Task: estimate the r²SCAN result for CdB2GeO6 in R-3, no. 148.
Answer: lattice parameter along the a axis 4.695 angstrom, cell length c 15.23 angstrom, density 5.185 g/cm3 and mean nearest-neighbour (NN) spacing 1.521 angstrom

Task: estimate the GGA-PBEsol result for In2AlN3 in I-4m2, no. 119 ((001) plane strained biaxially by +1.5%).
Answer: strain-induced change in total energy 2.921 meV/atom and average in-plane stress (tensile positive) 2.387 GPa

Task: estimate the HSE06 result for Ge3Si in R3m (+1% biaxial strain in the (0001) plane).
Answer: calculated minimum direct energy gap 0.870 eV, strain-induced change in total energy 2.811 meV/atom and average in-plane stress (tensile positive) 1.860 GPa

Task: estimate the HSE06 result for La6Sn3O2 in I4/mmm, no. 139.
Answer: mean atomic volume 29.1 A^3/atom

Q: What does HSE06 give for Sc3Pd2Ga in P4/mmm, no. 123 (remark: doubtful: it includes the strain energy of another functional's geometry)?
A: The E_f is -0.92 eV per atom.

Q: What does SevenNet-0 (machine-learned potential) give for Fe7Co in Im-3m, no. 229?
A: The mean atomic volume is 11.7 A^3/atom.

Q: What does r²SCAN+SOC give for Ir3In2Al in P4/mmm, no. 123?
A: The electronic density of states near the Fermi level (within about 0.2 eV) is 0.307 states/eV per atom.

Task: estimate the BEEF-vdW result for tungsten digermanide in I4/mmm, no. 139.
Answer: wavenumber of the lowest-lying optical phonon at the Brillouin zone centre (negative if imaginary) 166.0 cm^-1

Q: What does r²SCAN give for Ti3GeN2 in P63/mmc?
A: The electronic density of states near the Fermi level (within about 0.4 eV) is 0.436 states/eV per atom.

Task: estimate the LDA result for AlB2AsPSb in Cm, no. 8.
Answer: harmonic average of the effective mass of holes over crystal directions 0.281 m₀

Q: What does EAM (force field) give for ZrPt5 in Cmmm?
A: The G_Hill is 18.16 GPa, the polycrystalline Young's modulus (Hill) is 52.63 GPa, the Hill-averaged Poisson ratio is 0.449, the polycrystalline longitudinal elastic wave velocity vl is 3.308 km/s, the aggregate shear-wave velocity VS is 1.008 km/s and the θD from the mean sound velocity is 134.3 K.

Q: What does DD-RSH-CAM give for PbF3 in Fm-3m, no. 225?
A: The calculated energy gap is 5.27 eV.

Q: What does GGA-PBEsol give for CoNiGe4 in R-3m, no. 166 (2.5 GPa)?
A: The wavenumber of the lowest-lying optical phonon at the Brillouin zone centre (negative if imaginary) is 77.72 cm^-1.

Q: What does GGA-PBEsol give for PbSi3 in C2/m?
A: The electronic density of states near the Fermi level (within about 0.2 eV) is 0.120 states/eV per atom.

Q: What does WC give for CaTiPt2Al in I-4m2?
A: The electronic density of states near the Fermi level (within about 0.2 eV) is 0.896 states/eV per atom.

Task: estimate the LDA result for Mg3BeN2O in P4/mmm, no. 123.
Answer: E_f -1.57 eV per atom

Q: What does PET-MAD-S 1.6 (machine-learned potential) give for Ti8Hg in I4/mmm, no. 139?
A: The E_f is -0.05 eV per atom.

Q: What does HSE06 give for K2SrCdBiSb in I2_12_12_1, no. 24?
A: The calculated energy gap is 0.85 eV.

Q: What does r²SCAN give for NaIn2GaI4 in P2/m, no. 10 (uniaxial strain ε = +0.75% along [001])?
A: The mean atomic volume is 38.7 A^3/atom.

Task: estimate the evGW0@PBEsol result for CuNO3 in R-3c.
Answer: calculated energy gap 1.84 eV

Task: estimate the vdW-DF-cx result for Ga2S2Te in Cc, no. 9.
Answer: E_f -0.57 eV per atom

Task: estimate the WC result for LaPdZnPb2 in I-4m2.
Answer: electronic density of states near the Fermi level (within about 0.2 eV) 0.293 states/eV per atom

Q: What does HSE06 give for SrPdF6 in R-3, no. 148?
A: The calculated energy gap is 4.53 eV.

Q: What does GGA-PBEsol give for MgSn5 in R32, no. 155?
A: The electronic density of states near the Fermi level (within about 0.2 eV) is 0.513 states/eV per atom, the direction-averaged Drude plasma frequency is 7.638 eV, the intraband plasma energy for polarisation parallel to the basal plane is 7.839 eV, the c-axis unscreened plasma energy is 7.221 eV, the orientation-averaged ρλ product is 9.430 10⁻¹⁶ Ω m² and the in-plane ρλ product is 9.145 10⁻¹⁶ Ω m².